transition-state theory on RPBE//r2SCAN+rVV10 gives the reaction O-SiH2(NHtBu)* → O-SiH2(NH2)* + Me2C=CH2 (alkene elimination; following O-H* + SiH2(NHtBu)2 → O-SiH2(NHtBu)* + tBuNH2; the grafted Si is bonded to one O of the surface) on SiO2(101) surface (α-cristobalite) bearing 4.9 OH/nm² as single silanols (1.63 nm² cell) (remark: not checked against measurements) a log10 of the rate constant in s⁻¹ at 100 °C of -10.0, a log10 of the rate constant in s⁻¹ at 200 °C of -5.1, a log10 of the rate constant in s⁻¹ at 300 °C of -1.9 and a log10 of the rate constant in s⁻¹ at 400 °C of 0.4. transition-state theory on rev-vdW-DF2//r2SCAN+rVV10 predicts that the reaction Cl* + H* → HCl(g) (recombinative desorption) at neighbouring atoms of two dimers in one row (Si-Cl and Si-H) on Si(001)-(2×1) with H on the surrounding sites and one Ge atom in the nearest non-bonded equivalent top-layer site (2.36 nm² cell) (remark: r2SCAN+rVV10 missed its lab check on barriers; a lower path may exist; the saddle may be that of another motion) has a log10 of the rate constant in s⁻¹ at 400 °C of -6.8, a log10 of the rate constant in s⁻¹ at 600 °C of -1.8, a log10 of the rate constant in s⁻¹ at 800 °C of 1.3 and a log10 of the rate constant in s⁻¹ at 1000 °C of 3.4.